First-principles data

rev-vdW-DF2//r2SCAN+rVV10 gives the reaction H2O → OH* + H* (dissociative adsorption) on bare Si(100)-p(2×2) with buckled dimers (1.18 nm² supercell) (remark: not checked against measurements) a ΔE<sub>ads</sub> of the pre-reaction complex (negative when bound) of -0.81 eV and a reaction energy from separated reactants to product at the most stable site found of -2.42 eV.